* PtIn2/BeTe (001): r2SCAN γ_int 0.70 J/m²
* Pt3Ga/diamond (001): r2SCAN γ_int 3.98 J/m²
* Zr2Ag on Ge(001): r2SCAN γ_int -0.93 J/m²
* Ru2B3/Ga2AsP (110): r2SCAN γ_int 1.12 J/m²
* CoSi on Si(111), with segregated Se: r2SCAN γ_int 1.50 J/m²
* MgB2/InAlP2 (001): r2SCAN γ_int 0.34 J/m²
* Ta3Sn on 6H-SiC(000-1): r2SCAN γ_int 1.49 J/m²
* Hf2Ni/c-BN (001): r2SCAN γ_int 2.66 J/m²